Computed values

formula	space group	case	experiment	theory	remark	calculated energy band gap [eV]
GaCuSi₂O₆	No. 146	at 5 GPa	-	TASK	-	1.56
OsKCsO₄	No. 82	-	-	HSE06	-	2.50
Ga₄GeSb₂Te	No. 42	I-42m order	-	MN15	-	1.74
CdK₂GeSe₃S	No. 35	-	-	r²SCAN	-	2.26
Co₂CrGe	No. 225	-4.5% biaxial strain in the (110) plane	-	MS2	-	0.00
TaCo5Al4	P4/mmm	at 12 GPa	-	HSE06	-	0.00
MgCdCo2Ni2In2	P-4m2	at 8 GPa	-	PBEsol	-	0.00
PbSn₃In₄Te₄	No. 6	-	-	HISS	-	0.32
Pd₅Co	No. 65	at 7.5 GPa	-	r²SCAN	-	0.00
germanium monosulfide	No. 38	on the lattice of SnS	unstrained GeS (Pnma): band gap = 1.8 eV (300 K)	r2SCAN+rVV10	doubtful: the gap is so narrow that the bands may be crossed or inverted	0.10
Nb₆Mg₃O₁₁	No. 164	-0.75% biaxial strain in the (10-10) plane	-	HSE06	-	1.18
NaGeBiTe₃	No. 156	-	-	HSE06	-	1.36
PtCs₄O₄	No. 12	-	-	LDA	-	0.00
Zn₁₃Co	No. 12	-	-	HSEsol	-	0.00
AgNi₂Mg₆	No. 164	on the lattice of Mg6Ir2Ag	-	PBEsol	-	0.00
Pd₄Ir₃La₂	No. 69	-	-	HSE06	-	0.00
B2 RuTa	-	at 1.5 GPa	-	PBEsol	-	0.00
CuTlO₂	No. 194	+3% biaxial strain in the (0001) plane	-	PBEsol	-	0.00
TaNb9	P4/mmm	+1% biaxial strain in the (001) plane	-	rMS-RPBEl	-	0.00
cadmium tin phosphide chalcopyrite	-	-	band gap = 1.14 eV	HSEsol	-	1.09
hexachlorobenzene (C₆Cl₆)	-	-	-	rVV10	-	3.07
Li₂IrMg	No. 139	-	-	optB86b-vdW	-	0.00
C18H12N2S2	P-1	at 2 GPa	-	r2SCAN+D3(BJ)-ATM	-	0.35
GaSnInF₆	No. 143	-	-	HSE06	-	4.05